Simulation summary

formula, symmetry, case, method, remark, distance from iron to the furthest atom in its first coordination sphere [angstrom], volumetric change [%]
FeAl, "Imma, no. 74", pressure: 4 GPa, r2SCAN meta-GGA, "doubtful: the cells may differ in a second way, such as a distortion that only some of them made, so their differences needn't come from the stated change", 3.106, -2.009